Calculated properties

formula & symmetry & method & formation energy [eV/atom] & experiment \\
\hline
brannerite-type MgV2O6 & C2/m & r2SCAN+U & -2.54 & formation enthalpy = -2.5353 eV/atom (298 K) \\